Calculated properties

* amorphous HfO2 with 6.7 OH groups/nm², Ga atom (bonded to 3 C, and to O of the surface) of intact adsorbed GaMe3, coverage = 0.84/nm2: r²SCAN ΔSCF on r²SCAN+rVV10 geometries (remark: its lab check passed, but had no case like this; one small patch, and a learned potential made the glass; its calibration, in a metal, may not carry over) gallium 2p3/2 ionisation energy referred to the adsorbate-free surface's vacuum level after calibration against a single measured line 1120.47 eV
* amorphous In-Ga-Zn oxide (In:Ga:Zn = 2:1:3), O atom (neighbours Zn at 1.94 Å (which has 4 O), Zn at 1.99 Å (4 O), In at 2.10 Å (6 O), In at 2.25 Å (5 O); 2.75 Å from the defect) at an O vacancy holding one H (charge -1; as H on metal; the missing O was bonded to 2 In and 1 Zn; nearest metals Zn at 1.8 Å, In at 2.1 Å, In at 2.3 Å, In at 3.3 Å and In at 3.4 Å): r²SCAN ΔSCF (remark: not checked against measurements; a learned potential made the glass; metals trap two of the electrons, and in HSE06 such forms are almost never as stable as charge +1; includes a lasting rearrangement of the glass; without the cell's charged background, about 0.2 eV higher per unit of positive charge) O 1s binding energy relative to the average for oxygen in the defect-free film 0.11 eV
* cristobalite-like GeSe2 (#122), Ge-site Ta: DD-RSH-CAM (remark: a further charge may be stable; this method missed its lab check) highest thermodynamically stable charge state 1 e, lower end of the stable charge-state range -2 e
* gas-phase dissociation CuH(hfac)⁺ (rearranged) → CuH⁺ + hfac, hfac: hexafluoroacetylacetonato: ωB97M-V//ωB97X-D3(BJ) (remark: not checked against measurements) 0 K dissociation energy 4.94 eV